{"compound": "ThMnI6", "space_group": "#162", "method": "r²SCAN+U+rVV10", "density [g/cm³]": 5.15, "energy above competing phases [meV/atom]": 42}
{"compound": "Rb2ScCrF6", "space_group": "I4/mmm", "method": "r²SCAN+U", "density [g/cm³]": 3.71}
{"compound": "Tl4(CO3)Cl2", "space_group": "Amm2", "method": "DFT (PBEsol)", "density [g/cm³]": 7.08}
{"compound": "VRuF8", "space_group": "#2", "method": "r²SCAN+U", "density [g/cm³]": 3.94}
{"compound": "EuH2B2O3", "space_group": "P63cm", "method": "DFT (r2SCAN)", "density [g/cm³]": 5.16, "energy above competing phases [meV/atom]": 13, "cohesive energy [eV/atom]": 5.49}
{"compound": "NaCoMn2O6", "space_group": "Cm", "method": "DFT (PBE)", "density [g/cm³]": 4.36, "cohesive energy [eV/atom]": 4.78, "states at Fermi level [per eV per atom]": 0.54}
{"compound": "LiNiAsO4", "space_group": "Imma", "method": "DFT (r2SCAN)", "density [g/cm³]": 5.06, "cohesive energy [eV/atom]": 4.53}
{"compound": "LiOH·H2O", "space_group": "#31", "expt.": "LiOH(H2O) (monoclinic, C2/m): density 1510 kg/m³, or 1.51 g/cm³ (298 K)", "method": "optB86b-vdW", "density [g/cm³]": 1.59, "energy above competing phases [meV/atom]": 43}
{"compound": "LiNaSi3O7", "space_group": "#20", "method": "DFT (r2SCAN)", "density [g/cm³]": 2.51, "energy above competing phases [meV/atom]": 40, "cohesive energy [eV/atom]": 5.85}
{"compound": "La2ICl2", "space_group": "C2/m", "method": "r²SCAN+rVV10", "density [g/cm³]": 4.78, "energy above competing phases [meV/atom]": 71, "cohesive energy [eV/atom]": 4.49}
{"compound": "RbHgCl3", "space_group": "P4/mmm", "method": "r²SCAN+rVV10", "density [g/cm³]": 4.73, "energy above competing phases [meV/atom]": 7, "cohesive energy [eV/atom]": 2.57}
{"compound": "Cs2Be2S3O12", "space_group": "#44", "method": "DFT (r2SCAN)", "density [g/cm³]": 2.90, "energy above competing phases [meV/atom]": 74, "cohesive energy [eV/atom]": 4.66}
{"compound": "EuB4O7", "space_group": "#1", "method": "DFT (r2SCAN)", "density [g/cm³]": 4.71, "energy above competing phases [meV/atom]": 69, "cohesive energy [eV/atom]": 6.63}
{"compound": "MgMn5As4", "space_group": "Aea2", "method": "DFT (r2SCAN)", "density [g/cm³]": 4.62, "cohesive energy [eV/atom]": 3.42}
{"compound": "IrMgBa2O6", "space_group": "#225", "method": "DFT (r2SCAN)", "density [g/cm³]": 7.38, "energy above competing phases [meV/atom]": -65, "cohesive energy [eV/atom]": 5.31}
{"compound": "LiLuO2", "space_group": "R-3m", "method": "DFT (PBE)", "density [g/cm³]": 7.51, "energy above competing phases [meV/atom]": 74, "cohesive energy [eV/atom]": 5.85}